Simulation summary

Formula	Space group	Case	Functional	Result
AgTi2	I4/mmm	Na_Ag center, 1-in-9 replacement	DFT (r2SCAN)	substitution energy E_sub 1.65 eV
ZnSr2NAs	P2_1/m	(100) surface, film thickness 19.5 Å	DFT (r2SCAN)	ionization potential (IP) 2.24 eV